{"compound": "vanadium tungsten silicide (VW2Si6)", "space_group": "Immm", "system": "(001) slab, d_slab = 14.3 Å", "method": "DFT-PBEsol", "D(E) averaged from about 0.2 eV below to about 0.2 eV above EF [states/eV per atom]": 0.484}
{"compound": "ruthenium nickel nitride (RuNi3N)", "space_group": "C2/m", "system": "(010) slab, d_slab = 5.9 Å", "method": "DFT-PBE", "D(E) averaged from about 0.2 eV below to about 0.2 eV above EF [states/eV per atom]": 1.288}
{"compound": "TiC", "space_group": "P63/mmc", "system": "(10-10) surface, 12.4 Å film", "method": "vdW-DF-cx", "D(E) averaged from about 0.2 eV below to about 0.2 eV above EF [states/eV per atom]": 0.140}
{"compound": "intermetallic AgNiAl (110) surface", "space_group": "I4mm", "system": "d_slab = 4.2 Å", "method": "optB88-vdW", "D(E) averaged from about 0.2 eV below to about 0.2 eV above EF [states/eV per atom]": 0.548}
{"compound": "MoGeSi (110) surface", "space_group": "I4mm", "system": "d_slab = 9.2 Å", "method": "DFT-PBEsol", "D(E) averaged from about 0.2 eV below to about 0.2 eV above EF [states/eV per atom]": 0.544}
{"compound": "intermetallic CoCu", "space_group": "P-6m2", "method": "WC", "D(E) averaged from about 0.2 eV below to about 0.2 eV above EF [states/eV per atom]": 1.026, "mean carrier speed at the Fermi energy [10⁵ m/s]": 3.112, "spin polarisation near the Fermi level [%]": -66.02, "largest single-site spin moment (m_max) [μ_B]": 1.529}
{"compound": "intermetallic YNiAl", "space_group": "P-62m", "method": "DFT-PBE", "D(E) averaged from about 0.2 eV below to about 0.2 eV above EF [states/eV per atom]": 0.768}
{"compound": "intermetallic NbW6 (110) surface", "space_group": "C2/m", "system": "d_slab = 13.2 Å", "method": "DFT-PBE", "D(E) averaged from about 0.2 eV below to about 0.2 eV above EF [states/eV per atom]": 0.625}
{"compound": "niobium molybdenum nitride (NbMoN2)", "space_group": "P-6m2", "system": "(11-20) slab, d_slab = 5.9 Å", "method": "DFT-PBE", "D(E) averaged from about 0.2 eV below to about 0.2 eV above EF [states/eV per atom]": 0.525}
{"compound": "intermetallic ThRh2 (10-10) surface", "space_group": "P63/mmc", "system": "d_slab = 8.1 Å", "method": "DFT-PBEsol", "D(E) averaged from about 0.2 eV below to about 0.2 eV above EF [states/eV per atom]": 0.743}
{"compound": "Ti2HfCN2 (010) surface", "space_group": "Imm2", "system": "d_slab = 6.5 Å", "method": "BLYP", "D(E) averaged from about 0.2 eV below to about 0.2 eV above EF [states/eV per atom]": 0.350}
{"compound": "211 MAX phase Nb2AlC (10-10) surface", "system": "d_slab = 8.0 Å", "method": "DFT-PBEsol", "D(E) averaged from about 0.2 eV below to about 0.2 eV above EF [states/eV per atom]": 0.641}
{"compound": "platinum palladium silicide (PtPdSi2)", "space_group": "P21/m", "system": "(010) slab, d_slab = 3.6 Å", "method": "DFT-PBEsol", "D(E) averaged from about 0.2 eV below to about 0.2 eV above EF [states/eV per atom]": 0.634}
{"compound": "tantalum niobium nitride (Ta5NbN6)", "space_group": "P-62m", "system": "(10-10) slab, d_slab = 4.5 Å", "method": "DFT (LDA)", "D(E) averaged from about 0.2 eV below to about 0.2 eV above EF [states/eV per atom]": 0.930}
{"compound": "LuGa3", "space_group": "Pm-3m", "system": "(111) surface, 12.0 Å film", "method": "DFT-PBEsol", "D(E) averaged from about 0.2 eV below to about 0.2 eV above EF [states/eV per atom]": 0.359}
{"compound": "vanadium carbide (V2C)", "space_group": "P-3m1", "system": "(10-10) slab, d_slab = 5.0 Å", "method": "DFT-PBE", "D(E) averaged from about 0.2 eV below to about 0.2 eV above EF [states/eV per atom]": 1.268}
{"compound": "strontium palladium arsenide (SrPd2As2)", "space_group": "P4/nmm", "system": "(100) slab, d_slab = 8.8 Å", "method": "DFT-PBEsol", "D(E) averaged from about 0.2 eV below to about 0.2 eV above EF [states/eV per atom]": 0.507}
{"compound": "chromium phosphide (CrP)", "space_group": "P63/mmc", "system": "(11-20) slab, d_slab = 9.1 Å", "method": "DFT-PBE", "remark": "doubtful", "D(E) averaged from about 0.2 eV below to about 0.2 eV above EF [states/eV per atom]": 0.853}
{"compound": "intermetallic PdPtSn8 (100) surface", "space_group": "C222", "system": "d_slab = 12.9 Å", "method": "DFT (r2SCAN)", "D(E) averaged from about 0.2 eV below to about 0.2 eV above EF [states/eV per atom]": 0.486}
{"compound": "zirconium titanium niobium nitride (ZrTiNbN3)", "space_group": "Imm2", "system": "(010) slab, d_slab = 8.8 Å", "method": "DFT-PBEsol", "D(E) averaged from about 0.2 eV below to about 0.2 eV above EF [states/eV per atom]": 0.484}
{"compound": "lanthanum palladium antimonide (LaPd2Sb2)", "space_group": "P4/nmm", "system": "(100) slab, d_slab = 7.0 Å", "method": "AM05", "remark": "doubtful", "D(E) averaged from about 0.2 eV below to about 0.2 eV above EF [states/eV per atom]": 0.533}
{"compound": "ordered Zr0.25Ti1.75N (010) surface", "space_group": "Amm2", "system": "d_slab = 3.5 Å", "method": "DFT-PBE", "D(E) averaged from about 0.2 eV below to about 0.2 eV above EF [states/eV per atom]": 0.882}
{"compound": "intermetallic GaAl2", "system": "(001) thin film, roughly 9 Å in thickness, a {111} face of the cubic parent, outermost aluminum substituted with tin", "method": "DFT (LDA)", "D(E) averaged from about 0.2 eV below to about 0.2 eV above EF [states/eV per atom]": 0.508}
{"compound": "tantalum vanadium carbide (Ta2VC3)", "space_group": "Immm", "system": "(001) slab, d_slab = 9.2 Å", "method": "DFT-PBE", "remark": "doubtful", "D(E) averaged from about 0.2 eV below to about 0.2 eV above EF [states/eV per atom]": 0.573}